DFT results

Calculations on CdZnTe2 in P3m1 ((0001) in-plane biaxial strain of +1.6%) with DFT (PBEsol) yield a strain perpendicular to the (0001) plane of -1.005 %.
With DFT (PBEsol), we obtain for Cu2GaAlO4 in P-3m1 (-3% biaxial strain in the (0001) plane) a strain perpendicular to the (0001) plane of 1.132 %.
Calculations on HfZrNbN3 in P3m1 (+2.4% biaxial strain in the (0001) plane) with r2SCAN meta-GGA yield a strain perpendicular to the (0001) plane of -2.144 %.
Calculations on WSnS4 in P-6m2 (-2.4% biaxial strain in the (0001) plane) with PBE+D3(BJ) yield a strain perpendicular to the (0001) plane of 0.764 %.
With PBE+D3(BJ), we obtain for W4S5Se3 in P3m1 ((0001) in-plane biaxial strain of -1%) a strain perpendicular to the (0001) plane of 0.361 %.
With DFT (PBEsol), we obtain for PdNi in R-3m ((0001) in-plane biaxial strain of +1.5%) a strain perpendicular to the (0001) plane of -1.098 %.
With DFT-LDA, we obtain for Co7Ge4 in P-6m2 ((0001) in-plane biaxial strain of +0.5%) a strain perpendicular to the (0001) plane of -0.385 %.
Calculations on VSSe in P3m1 (-2% biaxial strain in the (0001) plane) with PBE+D3(BJ) yield a strain perpendicular to the (0001) plane of 1.250 %.
Calculations on CSi3 in P3m1 ((0001) in-plane biaxial strain of +1%) with r2SCAN meta-GGA yield a strain perpendicular to the (0001) plane of -0.391 %.
With PBE+D3(BJ), we obtain for MoReS3Se in P3m1 (+1.5% biaxial strain in the (0001) plane) a strain perpendicular to the (0001) plane of -1.227 %.
With DFT (PBEsol), we obtain for InAlN2 in R-3m ((0001) in-plane biaxial strain of +0.5%) a strain perpendicular to the (0001) plane of -0.199 %.
Calculations on RhCo4Ni2 in R3m ((0001) in-plane biaxial strain of -1.5%) with DFT (PBE) yield a strain perpendicular to the (0001) plane of 0.861 %.
Calculations on cuprous iodide (CuI) in P3m1 ((0001) in-plane biaxial strain of -1%) with r2SCAN+D3(BJ) yield a strain perpendicular to the (0001) plane of 0.361 %.
With r2SCAN meta-GGA, we obtain for wurtzite boron phosphide ((0001) in-plane biaxial strain of -1%) a strain perpendicular to the (0001) plane of 0.086 %.
Calculations on YbMg2Sb2 in P-3m1 ((0001) in-plane biaxial strain of -1.5%) with DFT (PBEsol) yield a strain perpendicular to the (0001) plane of 1.062 %.
Calculations on SnGeSi3 in R3m ((0001) in-plane biaxial strain of -1%) with DFT (PBEsol) yield a strain perpendicular to the (0001) plane of 0.482 %.
With PBE+D3(BJ), we obtain for SnReSSe3 in P3m1 ((0001) in-plane biaxial strain of -2%) a strain perpendicular to the (0001) plane of 2.026 %.
With r2SCAN meta-GGA, we obtain for trigonal magnesium antimonide ((0001) in-plane biaxial strain of -2.25%) a strain perpendicular to the (0001) plane of 1.119 %.
Calculations on Bi3SbTe6 in R3m ((0001) in-plane biaxial strain of -0.8%) with PBE+D3(BJ) yield a strain perpendicular to the (0001) plane of 0.870 %.
With DFT (PBEsol), we obtain for CrTiCN in R3m ((0001) in-plane biaxial strain of +2%) (remark: not the ground state) a strain perpendicular to the (0001) plane of -1.323 %.
Calculations on WHfS4 in P-6m2 ((0001) in-plane biaxial strain of -0.8%) with rev-vdW-DF2 yield a strain perpendicular to the (0001) plane of 0.254 %.
Calculations on ZrSiC2 in P63mc ((0001) in-plane biaxial strain of +2.4%) with DFT (PBEsol) yield a strain perpendicular to the (0001) plane of -1.335 %.
With DFT (PBE), we obtain for AlB2-type holmium diboride ((0001) in-plane biaxial strain of +2%) a strain perpendicular to the (0001) plane of -0.778 %.
With DFT (PBEsol), we obtain for α-quartz silicon dioxide in P3121 ((0001) in-plane biaxial strain of -2%) a strain perpendicular to the (0001) plane of 0.378 %.
Calculations on WMo3Te8 in P-6m2 (+1.2% biaxial strain in the (0001) plane) with rev-vdW-DF2 yield a strain perpendicular to the (0001) plane of -0.611 %.
Calculations on Ga3AsSb2 in P3m1 ((0001) in-plane biaxial strain of +2%) with r2SCAN meta-GGA yield a strain perpendicular to the (0001) plane of -0.877 %.
Calculations on WMoSe4 in P-6m2 ((0001) in-plane biaxial strain of -1.6%) with PBE+D3(BJ) yield a strain perpendicular to the (0001) plane of 0.662 %.
Calculations on A7 antimony ((0001) in-plane biaxial strain of +2.4%) with DFT (PBE) yield a strain perpendicular to the (0001) plane of -2.462 %.
Calculations on WSeTe in P3m1 ((0001) in-plane biaxial strain of -3.6%) with rev-vdW-DF2 yield a strain perpendicular to the (0001) plane of 1.793 %.
Calculations on PbZnNCl in P3m1 ((0001) in-plane biaxial strain of +3%) with rev-vdW-DF2 yield a strain perpendicular to the (0001) plane of -1.423 %.
With PBE+D3(BJ), we obtain for nevskite (BiSe) in P-3m1 (+0.5% biaxial strain in the (0001) plane) a strain perpendicular to the (0001) plane of -0.587 %.
Calculations on Y3InN4 in R-3m ((0001) in-plane biaxial strain of +2.4%) with DFT (PBE) yield a strain perpendicular to the (0001) plane of -1.254 %.